Simulation summary

Mg/Ga2AsSb (110)
functional: r2SCAN with HSE06 band edges
remark: this method failed a lab check: a barrier's change between two contacts on one III–V crystal; this method failed a lab check: a barrier's change between two nitrides or other such compounds on Si or Ge
φBn: 0.06 eV
φBp: 0.35 eV

tetragonal Ta2Se (001)/cubic BaSnO3 (100) interface
functional: r2SCAN+rVV10 with HSE06 band edges
remark: this method failed a lab check: a barrier's change between two metals on one substrate
φBn: 0.53 eV
φBp: 2.05 eV

Mo impurity at the Pt site of the PtSi(001)/Si(001) heterointerface, 2D concentration of 0.84×10¹⁴ atoms per cm²
functional: HSE06 hybrid DFT
remark: an idealized interface; the same calculation in r2SCAN failed its lab check
barrier height for electrons (ΦB,n): 0.86 eV
barrier height for hole injection from the contact: 0.29 eV

a-Zr0.7Y0.3O1.85/Ge heterojunction
functional: r2SCAN with hybrid band edges
remark: a learned potential made the glass; this method failed its lab check
conduction-edge offset (Zr0.7Y0.3O1.85 relative to Ge): 2.369 eV
valence-edge offset (hole barrier): 2.79 eV

In/α-Ga2O3 (0001)
functional: r2SCAN with HSE06 band edges
remark: this method failed its lab check
φBn: 1.25 eV
φBp: 3.37 eV

Im-3m Fe(110) on Ia-3 La2O3(110)
functional: r2SCAN+rVV10 with HSE06 band edges
remark: this method failed a lab check: a barrier's change between two metals on one substrate
φBn: 1.22 eV
φBp: 3.69 eV

cubic TaN (100)/perovskite GdGaO3 (001) interface
functional: r2SCAN+rVV10 with HSE06 band edges
remark: this method failed a lab check: a barrier's change between two metals on one substrate; 4f levels left out
φBn: 1.34 eV
φBp: 4.48 eV

TiFe/Si (110)
functional: r2SCAN with HSE06 band edges
remark: this method failed its lab check
φBn: 0.38 eV
φBp: 0.74 eV

amorphous SnTiO4 on 4H-SiC
functional: r2SCAN with hybrid band edges
remark: a learned potential made the glass; this method failed a lab check: barrier for electrons
conduction-edge offset (SnTiO4 relative to 4H-SiC): -0.656 eV

a-BDyO3/GaN heterojunction
functional: r2SCAN with hybrid band edges
remark: a learned potential made the glass; this method failed a lab check: barrier for electrons; 4f levels left out
conduction-edge offset (BDyO3 relative to GaN): 2.566 eV

Mg2Y/AlN (000-1)
functional: r2SCAN with HSE06 band edges
remark: this method failed its lab check
φBn: 2.02 eV
φBp: 3.59 eV

amorphous Ta0.6Ti0.4O2.3 on monolayer MoTe2
functional: r2SCAN with hybrid band edges
remark: a learned potential made the glass; this method failed its lab check
conduction-edge offset (Ta0.6Ti0.4O2.3 relative to MoTe2): 0.236 eV
valence-edge offset (hole barrier): 3.693 eV

Cr3Ga on AlGaAs2(001)
functional: r2SCAN with HSE06 band edges
remark: this method failed its lab check
φBn: 0.96 eV
φBp: 0.78 eV

Fm-3m CoSi2(111) on I41/amd HfSiO4(101)
functional: r2SCAN+rVV10 with HSE06 band edges
remark: this method failed a lab check: a barrier's change between two metals on one substrate
φBn: 3.87 eV
φBp: 3.42 eV

Fm-3m LaH2(110) on I-42d ZnSiAs2(110)
functional: r2SCAN+rVV10 with HSE06 band edges
remark: this method failed a lab check: a barrier's change between two metals on one substrate
φBn: 0.49 eV
φBp: 1.20 eV

VIr/F-terminated diamond (110)
functional: r2SCAN with HSE06 band edges
remark: this method failed its lab check
φBn: 0.91 eV
φBp: 4.39 eV

Au5Sn on c-BN(001)
functional: r2SCAN with HSE06 band edges
remark: this method failed its lab check
φBn: 3.97 eV
φBp: 1.81 eV

FeB4/4H-SiC (0001)
functional: r2SCAN with HSE06 band edges
remark: this method failed its lab check
φBn: 0.31 eV
φBp: 2.83 eV

tetragonal TiAlN2 (001) [rock salt (100)]/tetragonal Ba2CaWO6 (001) interface
functional: r2SCAN+rVV10 with HSE06 band edges
remark: this method failed a lab check: a barrier's change between two metals on one substrate
φBn: 1.47 eV
φBp: 2.78 eV

ScPd2Ga/AlN (10-10)
functional: r2SCAN with HSE06 band edges
remark: this method failed its lab check
φBn: 2.02 eV
φBp: 3.59 eV

Ru (10-10)/MoTe2 monolayer
functional: r2SCAN+rVV10 with HSE06 band edges
remark: this method failed a lab check: a barrier's change between two contacts, against spectra
φBn: 0.777 eV
φBp: 0.598 eV

F as an interstitial at the interface of Al(001) on Si(001), 1.69×10¹⁴ per cm²
functional: HSE06 hybrid DFT
remark: another sort of site lies lower; a lone dopant may differ; an idealized interface; the same calculation in r2SCAN failed its lab check
barrier height for electrons (ΦB,n): 0.86 eV
barrier height for hole injection from the contact: 0.29 eV

hexagonal Ti2InN (0001)/monoclinic BaBiO3 (001) interface
functional: r2SCAN+rVV10 with HSE06 band edges
remark: this method failed a lab check: a barrier's change between two metals on one substrate
φBn: 0.15 eV
φBp: 0.44 eV

fcc Pt (111)/triclinic In4Sn3O12 (001) interface
functional: r2SCAN+rVV10 with HSE06 band edges
remark: this method failed a lab check: a barrier's change between two metals on one substrate
φBn: 0.46 eV
φBp: 2.32 eV

interface between Bi (0001) and TiO2 (101) (rutile structure)
functional: r2SCAN+rVV10 with HSE06 band edges
φBn: 0.48 eV

interface between Ag (001) and WO3 (−101) (monoclinic tungsten trioxide structure)
functional: r2SCAN+rVV10 with HSE06 band edges
φBn: 0.05 eV

Yb3Ge5/Ge (111)
functional: r2SCAN with HSE06 band edges
φBn: 0.28 eV
φBp: 0.37 eV

P63/mmc V2AlC(0001) on Pm-3m SrTiO3(110)
functional: r2SCAN+rVV10 with HSE06 band edges
remark: this method failed a lab check: a barrier's change between two metals on one substrate
φBn: 0.08 eV
φBp: 3.25 eV

interface between Ta (110) and LaAlO3 (10−10) (rhombohedral perovskite structure)
functional: r2SCAN+rVV10 with HSE06 band edges
remark: the interface didn't stay intact
φBn: 1.36 eV

Pm-3m FeNi3(110) on Fm-3m MgO(100)
functional: r2SCAN+rVV10 with HSE06 band edges
remark: this method failed a lab check: a barrier's change between two metals on one substrate
φBn: 3.28 eV
φBp: 3.41 eV

a-Si2Ta2O9/SiGe3 heterojunction
functional: r2SCAN with hybrid band edges
remark: a learned potential made the glass; this method failed its lab check
conduction-edge offset (Si2Ta2O9 relative to SiGe3): 1.589 eV
valence-edge offset (hole barrier): 4.35 eV

P63/mmc Hf2S(0001) on Ia-3 Dy2O3(110)
functional: r2SCAN+rVV10 with HSE06 band edges
remark: this method failed a lab check: a barrier's change between two metals on one substrate; 4f levels left out
φBn: 0.78 eV
φBp: 4.72 eV